Ag1 Al1 Ru1 Ti1(1 0 0) surface (I-4m2, tetragonal), 5.6 Å thick
functional: hybrid DFT (HSE06)
remark: doubtful: it includes the strain energy of another functional's geometry
surface energy γ: 1.89 J/m²

Cu1 Ir8(1 0 0) surface (I4/mmm, tetragonal), 16.2 Å thick
functional: DFT (r2SCAN)
surface energy γ: 3.07 J/m²

Al1 Te2 Y6(10-10) surface (P-62m, hexagonal), 21.3 Å thick
functional: PET-OMat-S (machine-learned potential)
surface energy γ: 0.58 J/m²

Cd1 In1 Sb1 Se1(11-20) surface (R3m, rhombohedral), 11.2 Å thick
functional: DFT (r2SCAN)
surface energy γ: 0.36 J/m²

Zr2V3Ru (P63/mmc), (10-10) surface, 4.5 Å film
functional: DFT (PBEsol)
surface energy γ: 2.48 J/m²

Cu7 Ni3(0 1 0) surface (C2/m, monoclinic), 5.3 Å thick
functional: hybrid DFT (HSE06)
remark: doubtful: it includes the strain energy of another functional's geometry
surface energy γ: 1.70 J/m²

Cu1 In1 Pd1 Ti1(1 1 0) surface (F-43m, cubic), 11.1 Å thick
functional: hybrid DFT (HSE06)
remark: doubtful: it includes the strain energy of another functional's geometry
surface energy γ: 1.60 J/m²

Au2 Cu5 Pd4(1 0 0) surface (C2/m, monoclinic), 12.8 Å thick
functional: DFT (r2SCAN)
surface energy γ: 1.68 J/m²